Computed values

Calculations on Al₅P₃O₃ [#25] with hybrid DFT (HSE06) yield a calculated lowest direct bandgap of 1.462 eV, a harmonic mean of the directional hole effective masses of 0.403 m0, a modulus of rigidity (Hill average) of 40.32 GPa, a VRH Young's modulus of 105.0 GPa, an isotropic Poisson ratio (VRH) of 0.303 and an aggregate compressional wave velocity VP of 7.816 km/s. With vdW-DF-cx, we obtain for L12 Ni₃Sn [#221] (+3% biaxial strain in the (001) plane) a softest optical mode frequency at q = 0 (negative if unstable) of 123.7 1/cm. With DFT (r2SCAN), we obtain for BeCdO₂ [#122] (at 6 GPa) (remark: without LO-TO splitting) an ω_max(Γ) of 747 1/cm. Calculations on Re₂CoZn [#99] with WC yield a magnetization M of 0.2 Bohr magnetons per atom. Calculations on AlSiCN [#156] (-2.4% uniaxial strain along [11-20]) with hybrid DFT (HSE06) yield a calculated lowest direct bandgap of 5.327 eV. Calculations on BeInAlTeSe3 [P1] (at 6 GPa) with DFT-PBEsol yield a calculated energy band gap of 1.3 eV. With hybrid DFT (HSE06), we obtain for Ge3Se4O2 [P1] a formation enthalpy of -0.6 eV per atom. Calculations on GaBNP [#156] with vdW-DF-cx yield a volume per atom of 12 Å³ per atom. Calculations on Nb2W3Al [R-3m] with DFT-PBEsol yield a calculated energy band gap of 0.0 eV. Calculations on Y2CuIn [Fm-3m] with WC yield a volume per atom of 23 Å³ per atom. Calculations on Ga2AlBAs4 [P3m1] with hybrid DFT (HSE06) yield a calculated lowest direct bandgap of 0.623 eV and a harmonic mean of the directional hole effective masses of 0.195 m0. With SevenNet-0 (machine-learned potential), we obtain for Ca₂AuCuP₂ [#187] (+0.5% biaxial strain in the (10-10) plane) a softest optical mode frequency at q = 0 (negative if unstable) of 31.53 1/cm.